Computed values

| formula | method | remark | result |
|---|---|---|---|
| R-3m KLaS2(0001) on P63/mmc WSe2(0001) | r2SCAN+rVV10 | - | separation work 0.202 J m⁻²; shortest interatomic distance across the interface 3.29 Å; interfacial dipole -1.10 eV |
| V2MoO8(010) [Cmm2] covered by RbO(011) [Immm], fit 3 | r2SCAN+rVV10 | - | separation work 0.984 J m⁻²; shortest interatomic distance across the interface 2.70 Å; interfacial dipole -4.50 eV |
| Au(100) [Fm-3m] covered by La10Si8O3(10-10) [P6/mmm], fit 2 | r2SCAN+rVV10 | - | separation work 2.73 J m⁻²; shortest interatomic distance across the interface 2.44 Å; contact potential V_c -2.12 eV |
| Cmcm InI(001) on P4mm BaTiO3(110), fit 2 | r2SCAN+rVV10 | - | separation work 0.608 J m⁻²; shortest interatomic distance across the interface 2.16 Å; interfacial dipole 0.605 eV |
| W(100) [Im-3m] covered by AuSn(10-11) [P63/mmc] | r2SCAN+rVV10 | - | separation work 3.87 J m⁻²; shortest interatomic distance across the interface 2.79 Å; contact potential V_c -0.0410 eV |
| Co2MnSi(110) [Fm-3m] covered by LaS(100) [Fm-3m], fit 2 | r2SCAN+rVV10 | - | separation work 1.97 J m⁻²; shortest interatomic distance across the interface 2.74 Å; contact potential V_c -2.73 eV |
| Im-3m Ta(110) on I-43d Bi4Si3O12(110) | r2SCAN+rVV10 | this method failed a lab check: work of separation | separation work 2.92 J m⁻² |
| Mg2GeO4(111) [Fd-3m] covered by Au(111) [Fm-3m] | r2SCAN+rVV10 | this method failed a lab check: work of separation | separation work 1.40 J m⁻² |
| Zr5Al3C(0001) [P63/mcm] covered by Mg(0001) [P63/mmc] | r2SCAN+rVV10 | - | separation work 2.25 J m⁻²; shortest interatomic distance across the interface 2.86 Å; contact potential V_c -0.362 eV |
| HfZrO4(001) [P-1] [baddeleyite (001)] covered by CaO2(001) [I4/mmm] | r2SCAN+rVV10 | - | separation work 0.816 J m⁻²; shortest interatomic distance across the interface 2.12 Å; interfacial dipole -0.678 eV |
| P-3m1 Sb2Te(0001) on Pbcn BiVO4(010) | r2SCAN+rVV10 | this method failed a lab check: work of separation | separation work 0.349 J m⁻² |
| Fm-3m Pt(111) on I4122 CdAs2(110) | r2SCAN+rVV10 | this method failed a lab check: work of separation | separation work 2.10 J m⁻² |
| Ba2OTe(001) [P4/nmm] covered by AlP(110) [F-43m] | r2SCAN+rVV10 | - | separation work 0.373 J m⁻²; shortest interatomic distance across the interface 2.70 Å; interfacial dipole 1.05 eV |
| CdS(10-10) [P63mc] covered by Mo2N(001) [I41/amd] | r2SCAN+rVV10 | this method failed a lab check: work of separation | separation work 1.50 J m⁻² |
| GaSe(0001) [P63/mmc] covered by Hf2Ge(101) [I4/mcm] | r2SCAN+rVV10 | this method failed a lab check: work of separation | separation work 0.700 J m⁻² |
| P4/mmm NbIr(101) on Fm-3m Cu(100), fit 3 | r2SCAN+rVV10 | - | separation work 3.80 J m⁻²; shortest interatomic distance across the interface 2.55 Å; contact potential V_c -0.310 eV |